Co4NiSi10 (space group C2/m, no. 12), germanium replacing silicon (site 4 of 5), 1 of 30 replaced; PBE; density of states within about 0.4 eV of the Fermi level 0.292 states/eV per atom
WMoB4 (space group P-6m2), V substituting for W, 16.7% V; PW91+SOC; density of states within about 0.4 eV of the Fermi level 0.291 states/eV per atom